| crystal | space group | system | measured | functional | magnetic moment [Bohr magnetons per atom] |
|---|---|---|---|---|---|
| TiBrCl | P4/nmm | (100) surface, 6.9 Å film | - | hybrid DFT (HSE06) | 0.67 |
| hcp Co | P6_3/mmc | - | saturation moment per atom = 1.72 μB (extrapolated to 0 K) | DFT-PBEsol | 1.55 |